DFT results

| Compound | Symmetry | Theory | Remark | Magnetic moment [μB/atom] |
|---|---|---|---|---|
| silver(I) orthoborate | R32, No. 155 | r2SCAN+rVV10 | - | 0.00 |
| beta-moly disilicide | P6_222, No. 180 | DFT-LDA | - | 0.00 |
| BaCCl | C2/m, No. 12 | DFT (r2SCAN) | - | 0.00 |
| Ru2EuP2 | I4/mmm, No. 139 | DFT (r2SCAN) | - | 1.37 |
| BiLi2Rb | Pmmn, No. 59 | HSE06+D3 | - | 0.00 |
| PaRbO3 | R-3m, No. 166 | DFT (r2SCAN) | - | 0.00 |
| PMW | Pnma, No. 62 | DFT (r2SCAN) | - | 0.00 |
| TbTe | Fm-3m | DFT (r2SCAN) | 4f moments left out | 0.00 |
| NbSe2Cl2 | C2/m | r2SCAN+rVV10 | - | 0.00 |
| InTeO3Cl | P2_1/c, No. 14 | HSE06+D3 | - | 0.00 |
| NpOSe | P4/nmm, No. 129 | DFT (r2SCAN) | the magnetic order is undecided | 1.00 |
| Cu2HfSi2 | Immm, No. 71 | DFT (r2SCAN) | - | 0.00 |